First-principles data

compound  symmetry  system  method  defect's formation energy in mid-gap, under the growth that favours it [eV]
ITbTe  Pmmn  interstitial H atom  the study of a defect (r²SCAN+rVV10, against HSE06's band edges)  1.70
P6Sn2Sr5  Pbam  substitutional Na on the Sr site  the study of a defect (r²SCAN, against HSE06's band edges)  0.66